## SnNiMn in P63/mmc, (11-20)-oriented surface, 4.3 Å film
r2SCAN+rVV10 results
N(E) within ~0.2 eV of E_F: 0.684 states/eV per atom
spin polarization near E_F: -28.13 %
highest spin moment of any atom: 4.077 μ_B

## AlB2P2As in I-4m2
SCAN results
direction-averaged hole mass m_h (harmonic mean): 0.296 m_0

## Cs2SiF6 in Fm-3m
GGA-PBEsol results
CBM effective mass: 0.50 m_0

## AlPt2Sc3 in Immm, (100)-oriented surface, 5.3 Å film
HSE06 hybrid DFT results
N(E) within ~0.2 eV of E_F: 0.437 states/eV per atom

## TaAlMg2N4 in Pmn21, O dopant on a N site (site 3 of 3), 1 in 16
r2SCAN meta-GGA results
lattice parameter a: 6.641 Å
lattice constant b: 5.790 Å
c: 5.135 Å
average distance from the impurity site to the 4 nearest atoms: 2.044 Å
change in cell volume per atom: 0.082 %

## Cu2Ni3Co in P-3m1, (0001)-oriented surface, 12.2 Å film
HSE06 hybrid DFT results
N(E) within ~0.2 eV of E_F: 0.301 states/eV per atom
spin polarization near E_F: -8.74 %
highest spin moment of any atom: 2.234 μ_B

## Zn3AlMn4 in I4/mmm
r2SCAN meta-GGA results
volume per atom: 14 A^3/atom

## orthorhombic SiS2 in Ibam, Pt substituting for Si, 1 in 16
HSE06+D3 results
lattice parameter a: 5.526 Å
lattice constant b: 10.09 Å
c: 5.619 Å
average distance from the impurity site to the 4 nearest atoms: 2.248 Å
change in cell volume per atom: 0.609 %

## Pb3SeTe2 in Pmmn, (100)-oriented surface, 4.5 Å film
r2SCAN meta-GGA results
EA: 3.4 eV

## LiAuH2 in R-3m, (11-20) surface, 14.1 Å film
r2SCAN+D3(BJ)-ATM results
remark: doubtful: the k-points may have missed a band edge, or a crossing of bands
theoretical E_g^dir: 1.295 eV

## VZnO3 in Cmcm, (010)-oriented surface, 10.2 Å film
r2SCAN meta-GGA results
net magnetization: 0.2 μB/atom

## copper germanide in I4/mmm, (100)-oriented surface, 3.7 Å film
GGA-PBEsol results
surface energy: 1.4 J/m^2

## Bi2RbCsS4 in C2, (100)-oriented surface, 11.8 Å film
r2SCAN meta-GGA results
average nearest-neighbor distance ⟨d_NN⟩: 2.734 Å
separation of the film's two opposite outermost atomic planes: 10.70 Å
minimum nearest-neighbour distance: 2.526 Å

## Ga3FeNb2 in P63/mmc, Mn dopant on a Fe site, 1 in 6
r2SCAN meta-GGA results
N(E) within ~0.4 eV of E_F: 0.453 states/eV per atom
spin polarization near E_F: -25.93 %
net spin magnetisation per cell: 13.86 μ_B
highest spin moment of any atom: 2.860 μ_B

## PtPdNi2Si2 in P4mm, Al substituting for Ni, 1 in 8
SevenNet-l3i5 (machine-learned potential) results
substitution energy E_sub: 0.8 eV

## PtBr2I2 in P-1, Al dopant on a Pt site, 1 in 6
rVV10 results
lattice parameter a: 6.892 Å
lattice constant b: 7.122 Å
c: 7.066 Å
average distance from the impurity site to the 6 nearest atoms: 2.776 Å
change in cell volume per atom: 0.170 %

## strontium hafnate in R-3, neutral Sr vacancy, 30-atom cell, from the pure elements
DFT-LDA results
remark: doubtful: it includes the strain energy of another functional's geometry
energy of formation: 9.7 eV

## AlGa7As7Sb in R3m, neutral Sb antisite on the Ga site (site 3 of 7), 48-atom cell
HSE06 hybrid DFT results
theoretical ε(lowest unoccupied) − ε(highest occupied): 0.000 eV
net spin magnetisation per cell: 0.000 μ_B
highest spin moment of any atom: 0.000 μ_B

## FeRbCs2F6 in Fm-3m, Mn dopant on a Fe site, 1 in 4
HSE06 hybrid DFT results
remark: doubtful: it includes the strain energy of another functional's geometry
substitution energy E_sub: 0.0 eV

## Zn2Au4YMg, (11-20) surface slab, about 9 Å thick, with Cu for the outermost Au
GGA-PBEsol results
N(E) within ~0.2 eV of E_F: 0.429 states/eV per atom

## ZnPdF6 in R-3, Cd dopant on a Zn site, 1 in 4
TM results
theoretical max. energy gap near E_F: 1.809 eV
theoretical ε(lowest unoccupied) − ε(highest occupied): 1.809 eV

## GaVO3 in Cmcm, (010)-oriented surface, 18.1 Å film
HSE06 hybrid DFT results
remark: not the ground state
net magnetization: 0.4 μB/atom

## Pd3K2Te4 in Fmmm
r2SCAN meta-GGA results
CBM effective mass: 0.43 m_0

## Pd3CaSi2 in Imm2
TM results
N(E) within ~0.4 eV of E_F: 0.364 states/eV per atom